With r2SCAN, we obtain for orthorhombic FeS₂ a compression modulus of 155 GPa. Experimentally, it has a bulk modulus of 146.5 GPa (marcasite, 298 K, DAC XRD compression). Calculations on CsAu(IO₃)₄ [#82] with r2SCAN yield a crystallographic density Dx of 4.66 g cm⁻³, an E_hull (compound itself excluded from the hull) of 78 meV per atom and an E_coh per atom of 2.78 eV per atom. With PBE-D3, we obtain for +0.5%-strained MgO(001) with adsorbed H₂O a distance to the site of 2.23 Å and a vacuum level shift of 0.18 eV. With PBE (216 sites), we obtain for NV⁻ in 3C-SiC with side C and back C a D of 888.5 MHz, a rhombic fine-structure parameter E of 308 MHz and an A_iso(¹³C, C1) of 64.3 MHz.